DFT results

hexagonal La2O3 in P-3m1 (at a pressure of 3 GPa) was studied in PBEsol, where its lowest optical phonon frequency at Γ (imaginary shown as negative) equals 108.3 cm⁻¹ and its average ε∞ equals 4.915. When La2O3 (P-3m1) at ambient pressure is measured, the electronic permittivity is 4 (refractive index squared).
Fe2CoNi in P2/m was studied in EAM (force field), where its polycrystalline shear modulus in the Voigt-Reuss-Hill approximation equals 47.06 GPa, its aggregate Young's modulus Y (VRH) equals 127.7 GPa, its Poisson's ratio (Voigt–Reuss–Hill average) equals 0.356, its aggregate compressional wave velocity VP equals 4.994 km s⁻¹, its transverse elastic wave velocity in the polycrystal equals 2.359 km s⁻¹ and its Debye temperature from elastic constants equals 352.6 K.